First-principles data

wurtzite MgO with 5 Be for Mg in 16 formula units, one SQS supercell, lattice and ions fully relaxed by r2SCAN+rVV10 (remark: not checked against measurements; the wurtzite cell's phonons weren't tested) => energy relative to the rock-salt phase 18.4 meV per formula unit
wurtzite MgO with 3 Be for Mg in 16 formula units, lowest-energy configuration found, zero stress by GGA-PBEsol (remark: not checked against measurements; the wurtzite cell's phonons weren't tested) => energy relative to the rock-salt phase 29.4 meV per formula unit